{"compound": "hafnium telluride (Hf2Te11)", "space_group": "C2/m, no. 12", "method": "r2SCAN+D4", "E_exf per unit area [meV Å⁻²]": 12.4}
{"compound": "H2Hf2N3", "space_group": "R-3m, no. 166", "method": "r2SCAN+D4", "E_exf per unit area [meV Å⁻²]": 25.5}
{"compound": "O3SSi2", "space_group": "C2/m, no. 12", "method": "r2SCAN+rVV10", "E_exf per unit area [meV Å⁻²]": 5.2}
{"compound": "titanium niobium selenide (TiNbSe4)", "space_group": "P2/m, no. 10", "method": "r2SCAN+D4", "E_exf per unit area [meV Å⁻²]": 18.5, "exfoliation energy excluding the vdW contribution [meV Å⁻²]": 6.2}
{"compound": "intermetallic K2Ag", "space_group": "P6_3/mmc, no. 194", "method": "r2SCAN+rVV10", "E_exf per unit area [meV Å⁻²]": 18.6, "exfoliation energy excluding the vdW contribution [meV Å⁻²]": 15.4}
{"compound": "2H-MoS2", "space_group": "P63/mmc", "method": "r2SCAN+rVV10", "E_exf per unit area [meV Å⁻²]": 22.8, "exfoliation energy excluding the vdW contribution [meV Å⁻²]": 3.6}
{"compound": "indium gallium sulfide (InGaS3)", "space_group": "P3c1, no. 158", "method": "r2SCAN+rVV10", "E_exf per unit area [meV Å⁻²]": 17.2}
{"compound": "CaZnPbAs2", "space_group": "R-3m", "method": "rev-vdW-DF2", "E_exf per unit area [meV Å⁻²]": 22.6}
{"compound": "As2Ge2Yb", "space_group": "R-3m, no. 166", "method": "r2SCAN+D4", "E_exf per unit area [meV Å⁻²]": 40.7, "exfoliation energy excluding the vdW contribution [meV Å⁻²]": 28.1}
{"compound": "SrSn2As2", "space_group": "R-3m", "method": "rev-vdW-DF2", "E_exf per unit area [meV Å⁻²]": 34.8}
{"compound": "Li3Zr2Ir4Te12", "space_group": "P2/m", "method": "r2SCAN+D4", "E_exf per unit area [meV Å⁻²]": 29.7, "exfoliation energy excluding the vdW contribution [meV Å⁻²]": 14.5}
{"compound": "Po3Sb2", "space_group": "R-3m, no. 166", "method": "r2SCAN+D4", "E_exf per unit area [meV Å⁻²]": 22.5}
{"compound": "cesium tantalum ruthenium sulfide (CsTa8Ru4S2)", "space_group": "Cmcm, no. 63", "method": "r2SCAN+rVV10", "E_exf per unit area [meV Å⁻²]": 19.7}
{"compound": "cadmium aluminum chromium telluride (Cd2Al4Cr6Te15)", "space_group": "P31m, no. 157", "method": "r2SCAN+rVV10", "E_exf per unit area [meV Å⁻²]": 15.4}
{"compound": "MoS3Se11V6", "space_group": "R3, no. 146", "method": "r2SCAN+D4", "E_exf per unit area [meV Å⁻²]": 18.8}
{"compound": "intermetallic Pt3Bi4", "space_group": "R-3m, no. 166", "method": "r2SCAN+D4", "E_exf per unit area [meV Å⁻²]": 49.8, "exfoliation energy excluding the vdW contribution [meV Å⁻²]": 19.1}
{"compound": "titanium telluride (TiTe2)", "space_group": "P-3c1, no. 165", "method": "r2SCAN+rVV10", "E_exf per unit area [meV Å⁻²]": 17.1}
{"compound": "Cu2O12Si4Ti", "space_group": "C2/m, no. 12", "method": "r2SCAN+U+rVV10", "E_exf per unit area [meV Å⁻²]": 15.2}
{"compound": "gallium tantalum selenide (GaTa4Se9)", "space_group": "P3m1, no. 156", "method": "r2SCAN+rVV10", "E_exf per unit area [meV Å⁻²]": 12.2}
{"compound": "titanium sulfide (Ti20S21)", "space_group": "Pmm2, no. 25", "method": "r2SCAN+rVV10", "E_exf per unit area [meV Å⁻²]": 35.1, "exfoliation energy excluding the vdW contribution [meV Å⁻²]": 10.7}
{"compound": "AlCo8O51Si16TcTi3", "space_group": "P1, no. 1", "method": "r2SCAN+U+rVV10", "E_exf per unit area [meV Å⁻²]": 5.2}
{"compound": "K3Sb6Te4Ti8", "space_group": "R-3m, no. 166", "method": "r2SCAN+rVV10", "E_exf per unit area [meV Å⁻²]": 35.6, "exfoliation energy excluding the vdW contribution [meV Å⁻²]": 29.9}
{"compound": "cadmium palladium telluride (CdPd2Te6)", "space_group": "R-3, no. 148", "method": "r2SCAN+rVV10", "E_exf per unit area [meV Å⁻²]": 37.6, "exfoliation energy excluding the vdW contribution [meV Å⁻²]": 21.0}